Computed values

Calculations on the H_i-Zn_Ga complex in monoclinic gallium(III) oxide (Ga site, CN = 4 (O), d_avg = 1.84 Å, M = 1 μB (q = +1), 0 μB (q = 0)) with HISS (remark: the host also self-traps holes; such values missed their lab check) yield a vertical photoionization energy (hole release from charge +1) of 2.72 eV.
With r2SCAN, we obtain for F on O's site next to interstitial H in HfZrO4 (Pc) (on the O site with 1 Hf + 2 Zr neighbours at a mean 2.11 Å, net spin 1 μB at charge -1 and 0 μB at charge -2) (remark: one charge is never the lowest (negative U); such energies were too low in their lab check) a vertical photoionization energy (electron release from charge -2) of 1.51 eV.
With HSE06, we obtain for the F_i-C_Si complex in Si (silicon) (net spin moment: 0 μB for charge +1, 1 μB for charge 0) (remark: one charge is never the lowest (negative U); such energies were too low in their lab check) a vertical photoionization energy (electron release from charge 0) of 0.34 eV and a vertical emission energy if radiative (hole capture at charge 0) of 0.80 eV.
Calculations on the Nb_Hf-In_Hf complex in monoclinic hafnia (net spin moment: 1 μB for charge +1, 0 μB for charge 0) with HSE06 (remark: the host also self-traps holes; such energies were too low in their lab check) yield a vertical photoionization energy (hole release from charge +1) of 1.66 eV.
Calculations on the V_Ga-Ca_Ga complex in GaN (gallium nitride) (net magnetization 1 μB (q = -1), 2 μB (q = -2), metastable geometry for q = -2) with HSE06 (remark: one charge is never the lowest (negative U); the pair isn't bound at some charges; such energies were too low in their lab check) yield a vertical photoionization energy (electron release from charge -2) of 1.10 eV and a vertical emission energy if radiative (hole capture at charge -2) of 2.11 eV.
Calculations on the N_O-Li_Zn complex in monoclinic InGaZnO4 (IGZO) (P2/m) (ordered-cation cell, O site, neighbours 2 Ga + 2 Zn, d_avg = 1.99 Å, M = 1 μB (q = +3), M = 2 μB (q = +2), metastable at q = +2) with HISS (remark: one charge is never the lowest (negative U); such values missed their lab check) yield a vertical photoionization energy (electron release from charge +2) of 2.55 eV and a vertical emission energy if radiative (hole capture at charge +2) of 1.50 eV.
Calculations on Hg_In in bixbyite indium(III) oxide (Ia-3) (In site, CN = 6 (O), d_avg = 2.19 Å, M = 0 μB (q = +1), 1 μB (q = 0)) with r2SCAN (remark: the host also self-traps holes; such energies were too low in their lab check) yield a vertical photoionization energy (hole release from charge +1) of 1.15 eV.
Calculations on Cl_O in bixbyite yttria (net spin moment: 1 μB for charge 0, 2 μB for charge -1) with HISS (remark: such values missed their lab check) yield a vertical photoionization energy (electron release from charge -1) of 1.97 eV.
Calculations on V_F in fluorite calcium fluoride (net spin moment: 1 μB for charge 0, 0 μB for charge -1) with HSE06 (remark: such energies were too low in their lab check) yield a vertical photoionization energy (electron release from charge -1) of 2.18 eV and a vertical emission energy if radiative (hole capture at charge -1) of 7.26 eV.
With HISS, we obtain for H_i in θ-aluminum oxide (C2/m) (net spin moment: 0 μB for charge +1, 1 μB for charge 0) (remark: one charge is never the lowest (negative U); such values missed their lab check) a vertical photoionization energy (electron release from charge 0) of 6.27 eV and a vertical emission energy if radiative (hole capture at charge 0) of 1.56 eV.
Calculations on Bi_La in hexagonal lanthana (net spin moment: 1 μB for charge -1, 0 μB for charge -2) with r2SCAN (remark: one charge is never the lowest (negative U); the same atoms are lower as another defect; such energies were too low in their lab check) yield a vertical photoionization energy (electron release from charge -2) of 2.20 eV.
Calculations on Bi_Ti in anatase (titanium dioxide) (net spin moment: 0 μB for charge +1, 1 μB for charge 0) with HSE06 (remark: one charge is never the lowest (negative U); such energies were too low in their lab check) yield a vertical photoionization energy (electron release from charge 0) of 1.79 eV.
With r2SCAN, we obtain for the V_O-C_O complex in alpha-quartz silica (net spin moment: 1 μB for charge -1, 0 μB for charge -2) (remark: such energies were too low in their lab check) a vertical photoionization energy (electron release from charge -2) of 2.65 eV and a vertical emission energy if radiative (hole capture at charge -2) of 3.96 eV.
With HSE06, we obtain for H_i in 2H-molybdenum disulphide (net spin moment: 1 μB for charge 0, 0 μB for charge -1) (remark: such energies were too low in their lab check) a vertical photoionization energy (electron release from charge -1) of 0.28 eV, a vertical emission energy if radiative (hole capture at charge -1) of 1.05 eV and a vertical photoionization energy (hole release from charge 0) of 1.29 eV.
With HISS, we obtain for Ga_Zr in monoclinic zirconium dioxide (net spin moment: 1 μB for charge 0, 0 μB for charge -1) (remark: the same atoms are lower as another defect; the host also self-traps holes; such values missed their lab check) a vertical photoionization energy (hole release from charge 0) of 2.99 eV.
Calculations on a vacancy of O in rutile SnO2 (P42/mnm) (net spin 0 μB at charge +2 and 1 μB at charge +1) with HISS (remark: such values missed their lab check) yield a vertical photoionization energy (electron release from charge +1) of 1.92 eV and a vertical emission energy if radiative (hole capture at charge +1) of 2.13 eV.
With DD-r²SCAN, we obtain for B_Mg in MgO (magnesium oxide) (net spin moment: 1 μB for charge 0, 0 μB for charge -1) (remark: a lower electronic state was found; such values missed their lab check) a vertical photoionization energy (electron release from charge -1) of 4.24 eV and a vertical emission energy if radiative (hole capture at charge -1) of 4.38 eV.
With r2SCAN, we obtain for Nb on Ga's site in zinc-blende GaP (F-43m) (net spin 2 μB at charge 0 and 1 μB at charge -1) (remark: the spin is unsure; such energies were too low in their lab check) a vertical photoionization energy (electron release from charge -1) of 0.11 eV and a vertical emission energy if radiative (hole capture at charge -1) of 1.74 eV.
Calculations on the C_Ge-C_Ge complex in Ge (germanium) (net spin moment: 1 μB for charge -1, 0 μB for charge -2) with DD-r²SCAN (remark: the spin is unsure; the pair isn't bound at some charges; such values missed their lab check) yield a vertical photoionization energy (electron release from charge -2) of 0.19 eV and a vertical emission energy if radiative (hole capture at charge -2) of 0.51 eV.